Computed values

Calculations on monoclinic Ni5O3S5 [No. 8] with r2SCAN+rVV10 (remark: doubtful: it includes the strain energy of another functional's geometry) yield a heat of formation of -0.55 eV per atom.